Simulation summary

We ran PBEsol ΔSCF on r²SCAN+rVV10 geometries on a Ru atom (in C8H10O2Ru; bonded to 6 C, and to O of the surface) of the adsorbed product of the step Ru(dmbd)(CO)3 → Ru(dmbd)(CO)2* + CO (dmbd = 2,3-dimethylbutadiene) on hydroxylated m-HfO₂(1̄11) slab with 2.3 singly coordinated and 2.3 bridge-bonded OH groups per nm² of surface (θ = 0.76 nm⁻²) (remark: not checked against measurements; the product may have lower forms; less sure for a transition metal in a compound) and found that its core-level Ru 3d5/2 binding-energy shift (relative to Ru bonded to 7 C in gaseous Ru(dmbd)(CO)3) is -1.13 eV.